Simulation summary

Task: estimate the GW (G0W0@HSE06) result for ThAgAsO (P4/nmm) (start: HSE06).
Answer: computed band gap Eg 0.56 eV

Q: What does hybrid DFT (HSE06) give for K3GaCrN4 (Pnna)?
A: The computed band gap Eg is 2.05 eV.

Q: What does r2SCANh give for Nb6I13F (Aea2, #41)?
A: The computed band gap Eg is 1.11 eV.

Q: What does hybrid DFT (HSE06) give for Tl4MoO5 (I-4)?
A: The computed band gap Eg is 2.59 eV.

Q: What does hybrid DFT (HSE06) give for Sc3InO6 (Ia-3, #206)?
A: The computed band gap Eg is 4.67 eV.

Q: What does DD-r2SCANH with spin-orbit coupling give for BaGeF6 (R-3m)?
A: The computed band gap Eg is 12.22 eV.

Task: estimate the hybrid DFT (HSE06) result for SbTeSe (C2/m, #12).
Answer: computed band gap Eg 0.30 eV

Task: estimate the hybrid DFT (HSE06) result for Cd2Zn2TeSe3 (C2, #5).
Answer: computed band gap Eg 1.78 eV